compound; space group; system; functional; result
C1 Hf2 Se1 (11-20); R3m; t_film = 10.1 Å; r2SCAN; density of states within about 0.2 eV of the Fermi energy 0.319 states/eV per atom
Ag1 Au1 K2 O4 (010); Amm2; t_film = 8.6 Å; LDA; VBM depth below vacuum 3.94 eV